DFT results

HSE gives Cu5Au5Sn2 (P2, No. 3) a density of states within about 0.4 eV of the Fermi level of 0.233 states/eV per atom.
r2SCAN+rVV10 predicts that TaNbVWTe8 (Cm, No. 8) ((100) biaxial strain, ε = +3%) has a density of states within about 0.4 eV of the Fermi level of 0.441 states/eV per atom, a spin polarisation near the Fermi level of -2.57 %, a largest spin moment on one atom of 1.796 μB, an energy relative to the unstrained cell of 16.87 meV/atom and a mean in-plane stress, positive in tension of 3.167 GPa.
GGA-PBEsol gives ScCoC (P42/mmc) (no spin) a density of states within about 0.4 eV of the Fermi level of 0.664 states/eV per atom and an energy relative to the ferromagnetic start of 2.49 meV per Co atom.
GGA-PBEsol gives Sc2GeTe (P-3m1, No. 164) a density of states within about 0.4 eV of the Fermi level of 0.645 states/eV per atom and an energy relative to the P63/mmc order of 139.8 meV/atom.
GGA-PBEsol predicts that V5Ni (P6_3/mmc, No. 194) (sheared by +3.6% between the [1-100] and [0001] axes) has a density of states within about 0.4 eV of the Fermi level of 1.188 states/eV per atom, an energy relative to the unstrained cell of 3.642 meV/atom and a shear stress of 2.563 GPa.
LDA gives C9H7Sb3 (P-1, No. 2) a density of states within about 0.4 eV of the Fermi level of 0.118 states/eV per atom.
r²SCAN gives Co (P4132) a density of states within about 0.4 eV of the Fermi level of 0.910 states/eV per atom, a spin polarisation near the Fermi level of -71.78 % and a largest spin moment on one atom of 1.867 μB. Experimentally, Co (P63/mmc) has an ordered moment of 1.72 μB (for Co, 0 K, neutron diffraction).
HSE gives UTcC2 (Pnma, No. 62) (sheared by +4.5% between the [001] and [100] axes) a density of states within about 0.4 eV of the Fermi level of 0.620 states/eV per atom, an energy relative to the unstrained cell of 6.923 meV/atom and a shear stress of 4.900 GPa.
GGA-PBEsol gives Mg3Cu2Zn2P4 (P-3m1, No. 164) a density of states within about 0.4 eV of the Fermi level of 0.076 states/eV per atom.
BEEF-vdW gives In2GaSb3 (C2/m) (Immm order) a density of states within about 0.4 eV of the Fermi level of 0.590 states/eV per atom.
GGA-PBEsol gives Nb3GaC2 (P6_3/mmc, No. 194) a density of states within about 0.4 eV of the Fermi level of 0.303 states/eV per atom, a shear modulus (Hill average) of 143.3 GPa, a Young's modulus (Hill average) of 353.5 GPa, an elastic constant C11 of 414.9 GPa, an elastic constant C12 of 116.8 GPa and an elastic constant C13 of 143.4 GPa.
SG4 gives Rh2Ni4In7Sn (Pm) a density of states within about 0.4 eV of the Fermi level of 0.670 states/eV per atom.
r²SCAN gives HfTiZr2Ta4Ge4 (P4mm) a density of states within about 0.4 eV of the Fermi level of 0.487 states/eV per atom.
rVV10 predicts that TiTa2SnS8 (P2/m, No. 10) has a density of states within about 0.4 eV of the Fermi level of 0.489 states/eV per atom, a shear modulus (Hill average) of 25.13 GPa, a Young's modulus (Hill average) of 62.28 GPa and a Poisson's ratio (Hill average) of 0.239.
HSEsol gives ordered Pt5Al0.5Ga0.5As (I4/mmm, No. 139) a density of states within about 0.4 eV of the Fermi level of 0.119 states/eV per atom, a shear modulus (Hill average) of 84.18 GPa, a Young's modulus (Hill average) of 226.5 GPa, an elastic constant C11 of 397.6 GPa, an elastic constant C12 of 142.2 GPa and an elastic constant C13 of 198.7 GPa.
BEEF-vdW gives Ba3Mn2FeO9 (P3m1, No. 156) ((0001) biaxial strain, ε = +1.5%) a density of states within about 0.4 eV of the Fermi level of 0.480 states/eV per atom, a spin polarisation near the Fermi level of 25.64 % and a largest spin moment on one atom of 3.284 μB.
r²SCAN predicts that In2Al4N3Sb3 (Cm, No. 8) (using the In2Al4N3As3 cell parameters) has a density of states within about 0.4 eV of the Fermi level of 0.200 states/eV per atom.
GGA-PBEsol gives ordered Ta1.5Nb0.5Mo (I4/mmm, No. 139) (I4/mmm chemical order, 56% hetero-pairs) a density of states within about 0.4 eV of the Fermi level of 0.976 states/eV per atom and an energy relative to the P4/mmm order of 7.910 meV/atom.
HSE gives Nb3Mo13 (Amm2, No. 38) ((001) biaxial strain, ε = -2.4%) a density of states within about 0.4 eV of the Fermi level of 0.416 states/eV per atom, an energy relative to the unstrained cell of 26.56 meV/atom and a mean in-plane stress, positive in tension of -12.13 GPa.
HSE gives Ni5In2 (Cccm, No. 66) ((001) biaxial strain, ε = +1.5%) a density of states within about 0.4 eV of the Fermi level of 0.469 states/eV per atom, an energy relative to the unstrained cell of 4.672 meV/atom and a mean in-plane stress, positive in tension of 3.643 GPa.
LAK predicts that CaCu2O3 (Pmmn) (+1.5% uniaxial strain along [100]) has a density of states within about 0.4 eV of the Fermi level of 0.281 states/eV per atom.
GGA-PBEsol predicts that Sm2CrMoO8 (I-4m2) (+4.5% uniaxial strain along [001], other dimensions held) has a density of states within about 0.4 eV of the Fermi level of 1.404 states/eV per atom, a spin polarisation near the Fermi level of 98.05 %, a largest spin moment on one atom of 5.329 μB, an energy relative to the unstrained cell of 17.37 meV/atom and a uniaxial stress, positive in tension of 7.691 GPa.
r²SCAN predicts that LiNbIrAl (P-42m, No. 111) has a density of states within about 0.4 eV of the Fermi level of 0.197 states/eV per atom and an energy relative to the F-43m order of 139.2 meV/atom.
GGA-PBEsol gives NiGe2 (Cmce, No. 64) a density of states within about 0.4 eV of the Fermi level of 0.369 states/eV per atom.